DFT results

crystal  space group  system  theory  remark  result
GaIn₅Mg₄  P4/mmm, No. 123  Ge_Ga, 1 out of 4  DFT (r2SCAN)  -  N(E) within ~0.4 eV of EF 0.356 states/eV per atom
GaNaO₂  Pna2₁, No. 33  (010) facet, 10.8 Å thick  DFT (PBEsol)  -  surface energy per unit area 1.14 J m-2
WSc₆Sb₂  P6̄2m, No. 189  (101̄0) facet, 13.1 Å thick  DFT (PBEsol)  -  surface energy per unit area 1.11 J m-2
B20 AlPt  -  Nb_Pt, 1 out of 16  DFT (PBEsol)  -  N(E) within ~0.4 eV of EF 0.329 states/eV per atom
V₅O₁₂  P1, No. 1  Va_V⁰ (site 4 of 5), O-rich limit, 34-atom supercell  WC  doubtful: it includes the strain energy of another functional's geometry  energy of formation 2.77 eV
Sc₄Si₂C  Fmmm, No. 69  -  DFT (r2SCAN)  -  volume per atom 18.9 Å³/atom
RuBa₂O₂Se₂  C2/m, No. 12  (010) facet, 6.0 Å thick  hybrid DFT (HSE06)  -  maximum spin magnetic moment on a single atom 1.408 μB
Ca2PbI6  P-31m  sheet, 3 layers  DFT (LDA)  -  calculated VBM–CBM gap 3.24 eV
PdNiPt₂Hf₄Ge₄  Cm, No. 8  -  hybrid DFT (HSE06)  -  formation energy per atom -1.01 eV per atom
chalcopyrite CdGeP₂  I4̄2d, No. 122  Te_P, 1 out of 16  GAM  doubtful: it includes the strain energy of another functional's geometry  energy of substitution 1.07 eV
AgYMg₂  F4̄3m, No. 216  -  SevenNet-0 (machine-learned potential)  -  vL (polycrystal) 3.806 km/s; polycrystalline transverse sound velocity 1.669 km/s; Debye temperature from elastic constants 197.9 K
CrMn₄O₈  C2/m, No. 12  Ni_Mn (site 2 of 3), 1 out of 8  DFT (r2SCAN)  not the ground state  N(E) within ~0.4 eV of EF 0.122 states/eV per atom; spin polarisation in the vicinity of the Fermi level 25.02 %; net spin magnetization integrated over the cell 33 μB; maximum spin magnetic moment on a single atom 4.196 μB
InRhZrMg  F4̄3m, No. 216  Mg_Zr⁰, 32-site supercell, all Δμ = 0 relative to the elemental phases  PET-OMat-S (machine-learned potential)  -  energy of formation 0.99 eV
Ga₆Mg₂Ba  Immm, No. 71  -  DFT (r2SCAN)  -  N(E) within ~0.4 eV of EF 0.299 states/eV per atom
Co₆FeP₄  P6̄m2, No. 187  Ni_Co (4-fold site), 1 out of 18  DFT (r2SCAN)  not the ground state; doubtful: the cells may be in different spin or electronic states, so their differences needn't come from the stated change  energy of substitution -0.03 eV
orthorhombic InYO₃  -  (001) facet, 5.5 Å thick  hybrid DFT (HSE06)  -  calculated direct gap Eg,dir 3.389 eV